Computed values

DFT-PBEsol gives Cu at the Fe position (Cu_Fe) in Na2FeSe2 (Ibam) (substituted fraction x = 1/6) (remark: not the ground state) a net spin magnetisation per cell of 21 Bohr magnetons and a maximum local spin moment of 3.273 Bohr magnetons.